At the r2SCAN level, Ga-jadeite (NaGaSi2O6) shows a mass density of 3.89 g/cm³, an energy above the lowest-energy combination of other phases of -20 meV/atom and a cohesive energy per atom of 5.72 eV atom⁻¹.
According to r2SCAN, tetragonal MgCu2Si2 (I4/mmm) has a mass density of 4.63 g/cm³, a cohesive energy per atom of 3.85 eV atom⁻¹ and a DOS(E_F) of 0.32 per eV per atom.
According to r2SCAN, monoclinic KLaMgWO6 (Pc) has a mass density of 6.45 g/cm³, an energy above the lowest-energy combination of other phases of 17 meV/atom and a cohesive energy per atom of 6.03 eV atom⁻¹.
At the r²SCAN+rVV10 level, Si5Se (Cmcm) shows a mass density of 2.84 g/cm³, an energy above the lowest-energy combination of other phases of 37 meV/atom and a cohesive energy per atom of 4.55 eV atom⁻¹.